Simulation summary

Formula	System	Functional	Vacuum work function [eV]	experiment
Cu(0 0 1) surface	film 14.3 angstroms in thickness	revPBE	4.4	work function 4.6 eV (single crystal, (001) face)